DFT results

formula; space group; system; functional; remark; lowest optical phonon at the zone centre (negative if imaginary) [cm⁻¹]
Rh4NiSi2; R-3m; -; MACE-MPA-0 (machine-learned potential); -; 138.2
MnFe3PdCo5; Pmm2, no. 25; -; GGA-PBEsol; doubtful; 62.17
Ge2SnC2; C2/m; -; PET-OMAD-S (machine-learned potential); doubtful: it relaxed to a cell whose proportions differ from the given one's by over 8%; 45.81
CrTi2MoN4; R3m, no. 160; -; MACE-MPA-0 (machine-learned potential); -; 78.01
SrZrBiSbO8; Cm, no. 8; -; SevenNet-0 (machine-learned potential); -; 58.81
Fe2Ag3Ge; P63/mmc, no. 194; -; SevenNet-l3i5 (machine-learned potential); -; -73.06
Co4ZnGaN2; P-6m2, no. 187; -; PET-OMat-S (machine-learned potential); -; 71.15
PdNi4Cu4In3; P3m1, no. 156; -; PET-OMat-S (machine-learned potential); -; 38.65
Ni5Pt3; I-4m2, no. 119; -; EAM (force field); -; 89.44
TiTaMoIr; F-43m, no. 216; -; HSE; -; 164.4
SrOsFeO6; P-31m, no. 162; -; SevenNet-l3i5 (machine-learned potential); not the ground state; 29.15
CdHgSTe; P3m1, no. 156; ε_biax = +1.5% in the (11-20) plane, all other strains zero; LDA; -; 27.57
β-brass (CuZn); Pm-3m; -0.75% biaxial strain in the (111) plane; LDA; -; 233.9
La3Rh2CdGa2; Amm2, no. 38; -; PET-OMAD-S (machine-learned potential); -; 25.12
C7H10O5; P21, no. 4; 0.5 GPa; rVV10; -; 54.08
Mg2Sc2Ta; I4/mmm; -; PET-MAD-S 1.6 (machine-learned potential); -; 89.85